Simulation summary

Ta6Al2O11 [P-3m1] was studied in HSE06 hybrid DFT, where its calculated electronic band gap equals 1.87 eV. GaSc2GeO2(114) [P-4m2] was studied in DFT (PBEsol), where its surface energy per unit area equals 1.17 J/m2. GeO [R3] was studied in r2SCAN meta-GGA, where its total magnetic moment per atom equals 0.00 μ_B/atom. ordered Hg0.5Cd0.5Te [I-42d] (temperature: 300) was studied in r2SCAN+rVV10, where its largest principal value of the r2SCAN BTE lattice thermal conductivity tensor at 300 K equals 0.64 W m-1 K-1, its directionally averaged lattice thermal conductivity κ_l at 300 K for a monoisotopic composition (Peierls–Boltzmann equation, r2SCAN) equals 0.64 W m-1 K-1, its r2SCAN BTE 4ph share of heat-carrying phonon scattering at T = 300 K equals 42.0 %, its phonon MFP at 50% of cumulative κ_L at 300 K from the Boltzmann transport equation with r2SCAN equals 9.3 nm, its κ_ph,a (300 K, r2SCAN BTE) equals 0.63 W m-1 K-1 and its lattice thermal conductivity along the b axis at 300 K (BTE, r2SCAN) equals 0.63 W m-1 K-1. SnTi5Te2(111) [I4/mcm] was studied in r2SCAN+rVV10, where its surface energy per unit area equals 1.31 J/m2. Within r2SCAN meta-GGA, W2Hf2Ba5O15 [P-3m1] (temperature: 300) is found to have a phonon thermal conductivity along the c axis at 300 K from r2SCAN Boltzmann transport calculations of 2.24 W m-1 K-1. TlCu7S [P4/nmm] was studied in r2SCAN+rVV10, where its atomic volume equals 14.2 Å3/atom. K8CsBr(114) [I4/mmm] was studied in r2SCAN+rVV10, where its vacuum work function equals 2.24 eV. Within r2SCAN meta-GGA, W3Si2O13 [R-3] is found to have an ion-clamped dielectric constant of 4.51, a lowest optical phonon frequency ω_opt(Γ) of -156 cm⁻¹, a highest Γ-point phonon frequency including LO–TO splitting of 1280 cm⁻¹, a largest principal value of Z*(W) of 11.84 e and a largest principal refractive index of 2.23. ZnCaSrP2 [Cmc2_1] was studied in r2SCAN meta-GGA, where its high-frequency dielectric constant ε_∞ (r2SCAN) equals 8.17. In the lab, HgSe (F-43m) shows a cohesive energy of 1.82 eV per atom (298 K). In the lab, HgSe (sphalerite, F-43m) shows a density of 8.25 g/cm³. Within r2SCAN meta-GGA, cinnabar-type HgSe is found to have a ρ of 8.34 g/cm3, an energy relative to competing phases of -155 meV/atom and a cohesive energy per atom of 1.76 eV per atom. Within r2SCAN meta-GGA, LiSiB3 [R-3m] is found to have an elastic shear modulus of 55 GPa and an elastic modulus of 142 GPa.